We ran HSE on a free-standing 2D crystal of ZnGa2S4 and found that its calculated band gap is 2.41 eV. We ran HSE06@PBE on BaSi6N8 (Imm2) (biaxially strained by +1% in the (100) plane) and found that its calculated band gap is 4.55 eV. When Re2AuGa (P4/mmm) is calculated with LAK, the density of states within about 0.2 eV of the Fermi level is 0.782 states/eV per atom and the mean Fermi velocity is 4.562 10⁵ m/s. We ran r2SCAN+rVV10 on ordered Hf0.25Ti0.75O2 (Cm) (biaxially strained by +2.4% in the (010) plane) (remark: doubtful) and found that its mean electron effective mass is 2.53 electron masses. When VSSe (P3m1) (biaxially strained by +1.6% in the (0001) plane) is calculated with PBE+D3(BJ), the calculated band gap is 0.00 eV. We ran GGA-PBE on Sn2GeSi (Pmm2) (-0.75% uniaxial strain along [100]) (remark: doubtful) and found that its density of states within about 0.2 eV of the Fermi level is 0.074 states/eV per atom. We ran DFT-LDA on NbSi2C2Sn (P3m1) and found that its density of states within about 0.2 eV of the Fermi level is 0.687 states/eV per atom. When Ge2InSbTe5 (P3m1) (-0.8% uniaxial deformation along [1-100]) is calculated with r2SCAN+rVV10, the lattice constant a is 4.185 Å, the lattice constant c is 17.48 Å, the density is 6.352 g/cm³, the mean distance to the nearest neighbour is 2.893 Å, the shortest distance from In to its first shell of neighbours is 2.888 Å and the longest distance from In to its first shell of neighbours is 3.097 Å. When unstrained Ge2InSbTe5 (trigonal, P-3m1) is measured, the density is 6.4356 g/cm³ (X-ray density from lattice parameters).